First-principles data

The reaction Al-O + NH3 → Al-NH2 + H-O of one molecule with one Al-O bond in vitreous Al2O3 (a single typical 1.77 Å bond between the attacked Al (bound to 4 O) and the leaving O (bound to 3 Al, angles to the bond 115° and 118°)) was studied in r²SCAN+rVV10 (remark: barely checked against measurements; a learned potential made the glass; other bonds change too; probably about 0.2 eV too low, to judge by coupled cluster on molecules; the search is unsure in glasses with a metal; includes the molecule's move from another atom, where it may react more easily; the attacked bond doesn't fully break; a higher saddle may lie on the way), where its ΔE‡ relative to the molecule's lowest minimum beside the bond equals 1.38 eV.
the gas-phase reaction Mo(OEt)6 → Mo(OH)(OEt)5 + C2H4 was studied in transition-state theory on ωB97M-V//PBE0-D3(BJ) (remark: not checked against measurements), where its log10 of the high-pressure-limit unimolecular rate constant k∞ in s⁻¹ at 200 °C equals -14.3, its log10 of the high-pressure-limit unimolecular rate constant k∞ in s⁻¹ at 300 °C equals -9.4 and its log10 of the high-pressure-limit unimolecular rate constant k∞ in s⁻¹ at 400 °C equals -5.9.